First-principles data

A surface Cu atom (bonded to 9 Cu, and to C of the adsorbate; 0.1 Å above the adsorbate-free surface's top heavy atom; one of 3 alike) beside the adsorbed product of the step InMe3 → InMe2* + Me* on bare Cu(111) (coverage 1.14 per nm²) was studied in r2SCAN on r2SCAN+rVV10 geometries (remark: the product may have lower forms), where its Bader charge of Cu (ground state) equals 0.12 e, its Bader charge of Cu (with the core hole, counting its charge) equals 0.62 e and its range of the initial-state Cu 2p3/2 shifts over the like atoms (highest less lowest) equals 0.07 eV.